Simulation summary

YPt5Al2 in I4/mmm, (100) surface, 10.2 Å film by r²SCAN+SOC -> work function Φ 4.54 eV
CaCu2Al(11-20) surface in R3m, t_film = 6.3 Å by r2SCAN -> work function Φ 3.56 eV
Ru3Co4Ge2Si2 in P3m1, point defect Ge_Si^0 (7-fold site), simulation box of 33 atoms by HSE06 -> average DOS within approximately ±0.4 eV of the Fermi level 0.265 states/eV per atom, spin polarization ratio near the Fermi energy 7.06 %, total spin magnetic moment of the cell 21.74 μB, largest local magnetic moment (spin contribution) 2.191 μB
LiHfRhPb in F-43m by EV93 -> onset of the high-absorption region (α ≥ 10/μm) 1.714 eV, reflectance at 589 nm 57.28 %, index of refraction at 589 nm 6.429, absorption index k at 589 nm 2.237, index of refraction at 193 nm 0.956, absorption index k at 193 nm 2.225